First-principles data

Within optB88-vdW//rev-vdW-DF2, the reaction HCOOH* → CHOH* + O* on Mo(110) precovered with 4.5 N(CH3)2 per nm² (1.12 nm² cell) (remark: the same calculation in rev-vdW-DF2 missed its lab check on clean surfaces' barriers; the layer rearranges into a higher form than its reference, and a lower one may exist; any barrier to entering the layer is left out) is found to have an apparent activation energy relative to the gas-phase reactant of -0.76 eV.

Within optB88-vdW//rev-vdW-DF2, HCOOH* → COOH* + H* on Ru(0001) already carrying 5.9 × 10¹⁴ CO/cm² (in-plane cell area 1.02 nm²) (remark: the same calculation in rev-vdW-DF2 missed its lab check on clean surfaces' barriers; the barrier may be too high, as the path starts above the reactants' lowest state; any barrier to entering the layer is left out) is found to have an apparent activation energy relative to the gas-phase reactant of -0.41 eV.